{"formula": "hydroxylated monoclinic HfO2(001) surface (7.6 bridging OH/nm²)", "case": "Ta atom (in Cl4Ta; bonded to 4 Cl, and to 2 O of the surface) of the adsorbed product of the step O-H* + TaCl5 → O-TaCl4* + HCl, surface concentration Γ = 0.95 nm⁻²", "xc": "HSE06 ΔSCF on r2SCAN+rVV10 geometries", "remark": "its lab check passed, but had no case like this; its calibration, in a metal, may not carry over; the product may have lower forms; less sure for a transition metal in a compound", "core-level Ta 4f7/2 binding energy (from the vacuum level of the adsorbate-free surface, calibrated to one measured line) [eV]": 31.71}
{"formula": "the gas-phase ion-pair formation e⁻ + Si(NMe2)3(OH) → Si(NMe2)3⁺ + OH⁻ + e⁻", "xc": "PBE0-D3(BJ)//ωB97X-D3(BJ)", "remark": "not checked against measurements", "thermochemical threshold energy at 0 K [eV]": 8.88}
{"formula": "bare RuAl(110) surface", "case": "N atom (in C4H12N2Si; bonded to 2 C and Si, and to Al of the surface) of reacted SiH2(NMe2)2 (split into C4H12N2Si (on Al and Ru) and 2 × H (on Ru)), surface concentration Γ = 1.00 nm⁻²", "xc": "r2SCAN on r2SCAN+rVV10 geometries", "remark": "other products may be lower", "Bader charge of N (ground state) [e]": -1.58, "Bader charge of N (with the core hole, counting its charge) [e]": -1.37, "adsorbate's gain of Bader electrons with the core hole (which overstates the charge transfer)": 0.63}
{"formula": "surface reaction Sc(C2H4)Cl2_ads → ScCl2_ads + C2H4_ads at the Al/Sc-terminated (111) surface of Al3Sc", "xc": "r2SCAN+rVV10//rev-vdW-DF2", "remark": "the same calculation in rev-vdW-DF2 missed its lab check", "activation barrier from the adsorbed reactant [eV]": 0.46}
{"formula": "homogeneous gas reaction in which TaF5 and SiH2Cl2 swap ligands to yield TaClF4 and SiH2ClF", "xc": "ωB97M-V//ωB97X-D3(BJ)", "Eckart tunneling factor at the highest transition state (100 °C)": 1, "Eckart tunneling factor at the highest transition state (200 °C)": 1, "Eckart tunneling factor at the highest transition state (300 °C)": 1, "Eckart tunneling factor at the highest transition state (400 °C)": 1}
{"formula": "first transition state in the aqueous cleavage of the Si-F bond of Si(SiH3)3-F (a cluster model of silicon after a halogen's etch) by water (helped by NH3)", "case": "3 further explicit waters, etchant at 1 mol/L, associative path; at this point: Si-O forms and H transfer", "xc": "ωB97M-V/SMD//B3LYP-D4", "Si-F Wiberg bond order (bond to the leaving group)": 0.44, "intrinsic atomic orbital charge on the central Si [e]": 0.56, "intrinsic atomic orbital charge on the leaving F [e]": -0.67, "Si-O Wiberg bond order (forming bond)": 0.30}
{"formula": "lutetium- and tantalum-codoped HfO2, space group Pbcn (No. 60), cation-site fractions 3.12% Lu and 3.12% Ta", "case": "zero external stress, random alloy modelled by one Hf30LuTaO64 SQS", "xc": "r2SCAN+rVV10", "remark": "not checked against measurements", "energy relative to the polar Pca21 phase [meV per formula unit]": 62.5}
{"formula": "(101)-oriented alpha-cristobalite SiO2 with 4.9 Q3 Si-OH surface sites per nm²", "case": "band of the Hf-Cl stretch of Cl bonded to Hf (the lower in wavenumber of 2 such; one mode per cell) at the reacting site after the step O-HfCl3* + N2H4 → O-HfCl2(NHNH2)* + HCl (earlier: HfCl4 binds at O-H and loses Cl as HCl), A_cell = 1.6 nm²", "xc": "r2SCAN+rVV10", "remark": "such values missed their lab check in r2SCAN+rVV10; the product may have lower forms; less sure, as it couples to atoms that were held", "harmonic wavenumber [cm-1]": 317, "harmonic wavenumber with D in place of H [cm-1]": 319}
{"formula": "4H-carborundum", "case": "hydrogen–phosphorus defect pair (H_i–P_C), 4H polytype, charge state 0, point group Cs", "xc": "HSE06 at r2SCAN's lattice", "bond length H-Si (the shortest at the defect) [Å]": 1.544}
{"formula": "Al0.25Ga0.75N(0001) surface with spectator H adatoms away from the reaction site", "case": "reaction Mg(C5H5)2(g) + NH2* → NH(MgC5H5)* + C5H6(g) (exchange with a surface group; the two bonds swap partners) at a surface Ga atom, θ_H = 0.75 ML, neighbouring Ga site occupied by H, cell area 1.04 nm²", "xc": "HSE06-D3(BJ)//r2SCAN+rVV10", "remark": "not checked against measurements; a higher saddle may lie on the way; one random arrangement of the alloy; the saddle covers only a later part of the step; the surface rearranged as it relaxed", "activation barrier (from the start of the path) [eV]": 2.12, "transition-state energy (relative to the separated reactants) [eV]": 0.04, "reverse barrier (from the adsorbed products) [eV]": 0.62}
{"formula": "gas-phase reaction MoCp(allyl)(CO)2 + NH3 → Mo(allyl)(NH2)(CO)2 + CpH", "xc": "transition-state theory on r2SCAN-D4//PBE0-D3(BJ)", "remark": "not checked against measurements; the saddle lies below the separated products; the barrier from the reactants' complex may be much higher", "log10 of the rate per molecule in s⁻¹ under 100 Pa of the co-reactant (200 °C)": -18.0, "log10 of the rate per molecule in s⁻¹ under 100 Pa of the co-reactant (300 °C)": -14.4, "log10 of the rate per molecule in s⁻¹ under 100 Pa of the co-reactant (400 °C)": -11.9}
{"formula": "elementary step Ta(CH3)2(NH2)Cl2(ad) → Ta(CH3)(NH2)Cl2(ad) + CH3(ad) on ε-TaN(10-11) terminated by N atoms", "xc": "harmonic transition-state theory on optB88-vdW//rev-vdW-DF2", "remark": "the same calculation in rev-vdW-DF2 missed its lab check on barriers", "log10 of the forward rate constant in s⁻¹ (200 °C)": 9.8, "log10 of the forward rate constant in s⁻¹ (300 °C)": 10.4, "log10 of the forward rate constant in s⁻¹ (400 °C)": 10.8, "log10 of the backward rate constant in s⁻¹ (300 °C, per site at unit coverages)": 0.6}
{"formula": "the second intermediate in the aqueous cleavage of the Ge-O bond of Ge(OH)3-OSi(OH)3 (a cluster model of SiGe's oxide) by HCl", "case": "3 further explicit waters, etchant at 1 mol/L, its parts already together, associative path; at this point: adduct", "xc": "B3LYP-D4/C-PCM", "Ge-O distance (bond to the leaving group) [Å]": 2.002, "Ge-Cl distance (new bond) [Å]": 2.324, "angle between the new bond and the bond to the leaving group [degrees]": 180}
{"formula": "AlCpI2 adsorbed on Al-terminated θ-CuAl2(001)", "xc": "RPBE//rev-vdW-DF2", "remark": "the same calculation in rev-vdW-DF2 missed its lab check on binding energies; an adsorbate has partly split", "harmonic free energy of adsorption at 10 Pa (200 °C) [eV]": 0.27, "harmonic free energy of adsorption at 10 Pa (300 °C) [eV]": 0.54, "harmonic free energy of adsorption at 10 Pa (400 °C) [eV]": 0.79}
{"formula": "1T-hafnium(IV) sulfide", "case": "zinc at an interstitial site", "xc": "DD-RSH-CAM", "distance from the Zn atom to its nearest neighbour, S (charge +2) [Å]": 2.52}
{"formula": "free-standing rutile (P42/mnm) TiO2(101) slab with 6 cation layers", "case": "without adsorbed species", "xc": "r2SCAN+rVV10", "remark": "not checked against measurements; the k-mesh can miss a band edge", "electron affinity (from the bulk band edge, mean of both faces) [eV]": 4.70}
{"formula": "CH3CCH on the Si-terminated (110) surface of Mo3Si", "xc": "RPBE//rev-vdW-DF2", "remark": "the same calculation in rev-vdW-DF2 missed its lab check", "adsorption energy (negative if bound) [eV]": -1.38, "formation energy (against CH4(g) and H2(g)) [eV]": 3.59}
{"formula": "adsorbate-free Mo (110) facet", "case": "C atom (in C4H12N2Sn; bonded to 3 H and N; one of 4 alike) of reacted Sn(NMe2)4 (split into C4H12N2Sn (on Mo) and 2 × C2H6N (on Mo)), surface concentration Γ = 0.89 nm⁻²", "xc": "RPBE ΔSCF on r2SCAN+rVV10 geometries", "remark": "its lab check passed, but had no case like this; other products may be lower; the hole is probably overscreened in this small cell; a charge-transfer final state, so the main line may lie higher", "core-level C 1s binding energy (from the Fermi level, calibrated to one measured line) [eV]": 286.12}
{"formula": "freestanding (110)-oriented tetragonal Hf0.5Zr0.5O2 (P42/nmc) thin film with a thickness of 6 cation layers", "case": "hkl relative to a 3.6 Å × 3.6 Å × 5.2 Å cell, alternating Hf and Zr cation planes, each surface covered with 2 HF per 26 Å² cell", "xc": "PBEsol on r2SCAN+rVV10 geometries", "remark": "not checked against measurements; it may have no barrier to the lower form; only metastable", "surface energy (mean of both faces, relative to the crystal and free HF at 0 K) [J/m2]": -0.97, "energy relative to the bulk monoclinic (P21/c) phase and free HF at 0 K [meV per cation]": -159.4, "energy change from the bare film (per HF taken up, negative if favorable) [eV]": -2.322}
{"formula": "amorphous oxide of In and Ga in the atomic ratio 2:1", "case": "O atom (neighbours Ga at 1.79 Å (which has 4 O), Ga at 1.80 Å (4 O); 2.17 Å from the defect) at an O vacancy holding one H (charge +1; as H on metal; the missing O was bonded to 2 In and 1 Ga; nearest metals In at 1.9 Å, In at 2.1 Å, Ga at 2.6 Å, Ga at 3.1 Å and Ga at 3.3 Å)", "xc": "LAK ΔSCF on r2SCAN geometries", "remark": "not checked against measurements; a learned potential made the glass; without the cell's charged background, about 0.2 eV higher per unit of positive charge", "core-level O 1s binding-energy shift (relative to its element's mean in the defect-free film) [eV]": -0.59}
{"formula": "amorphous In-Ga-Zn oxide (In:Ga:Zn = 3:2:1)", "case": "O atom (neighbours In at 2.06 Å (which has 6 O), In at 2.12 Å (5 O), In at 2.13 Å (6 O), In at 2.18 Å (6 O)), defect-free, quenched sample 1", "xc": "HSE06 ΔSCF on r2SCAN geometries", "remark": "not checked against measurements; a learned potential made the glass", "core-level O 1s binding-energy shift (relative to its element's mean in the defect-free film) [eV]": -0.37}
{"formula": "the aqueous reaction Br2 + In(OH)2(PH2)(H2O) → PH2Br + InBr(OH)2(H2O)", "case": "undissociated molecules at 1 mol/L in pure water, no explicit solvent", "xc": "LC-ωPBE-D3(BJ)/SMD//B3LYP-D4", "remark": "checked against only a few measurements", "Gibbs energy of reaction at 25 °C [kJ/mol]": -198.9}
{"formula": "the gas-phase dissociation RhCl(NH2) → RhCl + NH2", "xc": "r2SCAN-D4//ωB97X-D3(BJ)", "remark": "not checked against measurements; a ground state's spin is unsure", "bond dissociation energy at 0 K [eV]": 2.59}
{"formula": "Ru(acac)(CO) adsorbed on the Ru(10-11) surface", "case": "acac: acetylacetonate", "xc": "rev-vdW-DF2", "Ru-C bond length within the adsorbate [Å]": 1.95}